When MoCl5 adsorbed on a full inhibitor layer of butanethiol (bound by BuSH + OH* → C4H9S* + H2O; 2.7 per nm²) on amorphous TiO2 with 4.1 OH per nm² (1.46 nm² cell, gas at 10 Pa) is calculated with transition-state theory on HSE06-D3(BJ)//r²SCAN+rVV10 (remark: not checked against measurements; one patch of a glass that a learned potential made; with estimated vibrations), the log10 of the equilibrium fractional coverage by the intact molecule, ignoring reactions (400 °C) is -1.5.

When a W substitutional on Ga (W_Ga) in wurtzite gallium(III) nitride (defects of charge +3 at 1×10²⁰ cm⁻³, no scattering by free electrons or holes, mean over crystal directions) is calculated with PBEsol (partly with r²SCAN force constants) + T-matrix and Boltzmann transport (remark: the same calculation in r2SCAN missed its lab check on dopants that give free carriers; the defect's scattering is probably a little low; from a small supercell, whose images affect the defect strongly), the lattice thermal conductivity at 300 K (with only the defect's force-constant change) is 121 W/(m K).

When adsorbed CH3CH(CH3)NC(CH3)NC(CH)CH3 on Co/Si-terminated CoSi(100) is calculated with RPBE//rev-vdW-DF2 (remark: the same calculation in rev-vdW-DF2 missed its lab check), the formation energy (against CH4(g), NH3(g) and H2(g)) is 10.08 eV.

We ran r²SCAN with HSE06 band edges on a C substitutional on Si (C_Si) in zinc-blende GeSi [F-43m] (growth conditions chosen to minimise the dopant's formation energy, chemical potentials of -0.59 eV (C) and 0 eV (Si) referenced to the elements) (remark: the defect may not keep this charge in a larger cell; not checked against measurements) and found that its formation energy with Fermi level at valence band top (charge -1) is 4.36 eV and its formation energy with Fermi level at valence band top (charge -2) is 6.10 eV.

We ran ωB97X-D3(BJ) on the product-side complex on the gas-phase ligand-exchange pathway from RuF5 + SiH2Cl2 to RuHF4 + SiHCl2F (quartet spin state) and found that its entropy at 298 K and 1 bar relative to the separated reactants is -131.0 J/(mol K), its total Hirshfeld charge on the first reactant's atoms is -0.28 e and its net spin population on the first reactant's atoms is 3.03.

We ran DD-PBE0 on HSE06 geometries on a B substitutional on C (B_C) in 3C-silicon carbide [F-43m] (3C polytype, charge +1, spin 1, about C3v symmetry, nucleus: Si with 4 C at 1.88 to 1.89 Å, 3.64 Å from the atom with the most spin, mean of 3 alike) (remark: the ground state is unsure) and found that its net spin on the atom (in its Voronoi cell) is -0.001 electrons.

When germanium-doped Hf0.5Zr0.5O2, antipolar orthorhombic phase (Pbca), dopant concentration 6.25% of cation sites (epitaxial constraint: polar phase (111), biaxial strain +3%, orientation of lowest energy for this phase, 1 SQS, Hf15Zr15Ge2O64) is calculated with r²SCAN+rVV10, the mean Bader charge of Ge is 2.46 e, the mean Bader charge of Hf is 2.73 e, the mean Bader charge of Zr is 2.69 e and the mean Bader charge of O is -1.35 e.

When an O atom (bonded to 1 Ga and 3 Zn; to 1 Ga and 2 Zn without the defect; 2.76 Å from the defect) at an O vacancy holding two H (charge +2; as one H on metal and a hydroxyl; the missing O was bonded to 2 Ga and 1 Zn; nearest metals Ga at 1.8 Å, Zn at 1.9 Å, Ga at 2.0 Å, Ga at 3.2 Å and Ga at 3.4 Å) in amorphous multicomponent oxide with In, Ga and Zn cations in a mole ratio of 1:1:4 is calculated with DFT-r2SCAN (remark: not checked against measurements; a learned potential made the glass; without the cell's charged background, about 0.2 eV higher per unit of positive charge; with the core hole its sign may differ), the initial-state O 1s binding-energy shift (relative to its element's mean in the defect-free film) is 0.36 eV and the initial-state O 1s binding-energy shift (relative to the same atom without the defect) is 0.62 eV.

When the band of the antisymmetric C-H stretch of CH3 bonded to O (16 modes per cell) on α-cristobalite SiO2(101) with 4.9 OCH3 per nm² (1.6 nm² cell) is calculated with r²SCAN+rVV10 (remark: such values missed their lab check in r2SCAN+rVV10), the harmonic wavenumber (intensity-weighted mean) is 3086 cm-1, the anharmonic wavenumber (Morse estimate) is 2957 cm-1 and the harmonic wavenumber with D in place of H is 2290 cm-1.

We ran transition-state theory on HSE06-D3(BJ)//r²SCAN+rVV10 with a CCSD(T) cluster correction on the reaction SnH4(g) + H* → SnH3* + H2(g) (exchange with a surface group; the two bonds swap partners) at a surface Ge atom on H-covered Ge(111) (1.25 nm² cell) (remark: not checked against measurements) and found that its log10 of the rate of crossing the barrier in s⁻¹ (from the gas at 1 Torr, per free site, 300 °C) is -12.2, its log10 of the rate of crossing the barrier in s⁻¹ (from the gas at 1 Torr, per free site, 400 °C) is -9.8, its log10 of the rate of crossing the barrier in s⁻¹ (from the gas at 1 Torr, per free site, 500 °C) is -8.1, its log10 of the rate constant of crossing the barrier in s⁻¹ (from the adsorbed state, 300 °C) is -4.7, its log10 of the rate constant of crossing the barrier in s⁻¹ (from the adsorbed state, 400 °C) is -2.2 and its log10 of the rate constant of crossing the barrier in s⁻¹ (from the adsorbed state, 500 °C) is -0.3.

When an In atom (neighbours O at 2.05, 2.11, 2.20, 2.22, 2.31 and 2.31 Å; nearest metal Ga at 2.94 Å) in amorphous multicomponent oxide with In, Ga and Zn cations in a mole ratio of 2:2:1 (undefected host, quenched structure no. 2) is calculated with DFT-r2SCAN (remark: not checked against measurements; a learned potential made the glass), the initial-state In 1s binding-energy shift (relative to its element's mean in the defect-free film) is -0.43 eV.

When single vanadium adatom on suspended monolayer NbS2 (1H polytype) without defects is calculated with RPBE on rev-vdW-DF2 geometries (remark: not checked against measurements), the barrier to pass through the sheet from where it lands is 2.65 eV.